With transition-state theory on r2SCAN+rVV10, we obtain for the reaction OH* + HexSH → C6H13S* + H2O (HexSH = hexanethiol) on methylated amorphous SiO2 with 2.8 × 10¹⁴ Si-CH3/cm² and 1.4 × 10¹⁴ OH/cm² (SiOCH model) (1.45 nm² cell, gas at 10 Pa) (remark: not checked against measurements; one patch of a glass that a learned potential made; the slab may have a lower form) an Arrhenius activation energy for desorption of the gaseous product at 250 °C of 0.26 eV, a log10 of the product desorption prefactor in s⁻¹ (250 °C) of 14.4 and a log10 of the rate coefficient for desorption of the gaseous product in s⁻¹ at 250 °C of 11.9.